formula; space group; system; theory; calculated E_gap [eV]; measured
zirconium tin platinum selenide Zr2SnPtSe8; #156; -; r²SCAN+D3(BJ); 0.27; -
Cs2HfCl2I4; C2/m; -; HSE06; 3.43; -
Au; Fm-3m; +3% uniaxial strain along [001], other dimensions held; HISS; 0.00; unstrained Au (Fm-3m): band gap = 0 eV (a metal, no gap)
ordered Mg0.5Hg0.25Zn0.25Se; #160; -; PBE0-1/3; 2.66; -
platinum palladium nickel silicide PtPdNi2Si2; #99; uniaxial strain ∥ [001]: +1.6%, transverse dimensions constant; PBEsol; 0.00; -
La4Se3SCl4; Pm; +2.4% biaxial strain in the (001) plane, other dimensions held; HSE06; 2.32; -
ordered Sn0.25Si0.75; #44; -; r2SCAN; 0.35; -
MgCdZn4Se2Te4; #21; -; r2SCAN; 1.65; -